In the lab, unstrained LiZnP (zincblende, F-43m) shows a static permittivity of 9.6. Calculations on Nowotny–Juza lithium zinc phosphide (under uniaxial strain of +1% in the [001] direction) with PBEsol yield a static dielectric constant κ of 15.2.